Simulation summary

1. gaseous MgO, name: magnesium monoxide: binary-encounter-Bethe (BEB) theory on G0W0 levels//ωB97X-D3(BJ) (remark: not checked against measurements; spin-contaminated) k_ion (Maxwellian electrons, kBT = 2 eV) 4.9e-16 m³/s, k_ion (Maxwellian electrons, kBT = 3 eV) 2.7e-15 m³/s, k_ion (Maxwellian electrons, kBT = 5 eV) 1.2e-14 m³/s, k_ion (Maxwellian electrons, kBT = 10 eV) 4.6e-14 m³/s
2. gaseous Ga(SiH3)2, name: bis(silyl)gallium: binary-encounter-Bethe (BEB) theory on G0W0 levels//ωB97X-D3(BJ) (remark: not checked against measurements) k_ion (Maxwellian electrons, kBT = 2 eV) 9.2e-16 m³/s, k_ion (Maxwellian electrons, kBT = 3 eV) 5.4e-15 m³/s, k_ion (Maxwellian electrons, kBT = 5 eV) 2.8e-14 m³/s, k_ion (Maxwellian electrons, kBT = 10 eV) 1.2e-13 m³/s
3. gaseous AlF3(thf), name: trifluoro(tetrahydrofuran)aluminium: binary-encounter-Bethe (BEB) theory on G0W0 levels//ωB97X-D3(BJ) (remark: not checked against measurements) k_ion (Maxwellian electrons, kBT = 2 eV) 8.9e-17 m³/s, k_ion (Maxwellian electrons, kBT = 3 eV) 1.2e-15 m³/s, k_ion (Maxwellian electrons, kBT = 5 eV) 1.2e-14 m³/s, k_ion (Maxwellian electrons, kBT = 10 eV) 8.5e-14 m³/s
4. gaseous PHBr2, name: dibromophosphine: binary-encounter-Bethe (BEB) theory on G0W0 levels//ωB97X-D3(BJ) (remark: not checked against measurements) k_ion (Maxwellian electrons, kBT = 2 eV) 4.2e-16 m³/s, k_ion (Maxwellian electrons, kBT = 3 eV) 3.5e-15 m³/s, k_ion (Maxwellian electrons, kBT = 5 eV) 2.2e-14 m³/s, k_ion (Maxwellian electrons, kBT = 10 eV) 1e-13 m³/s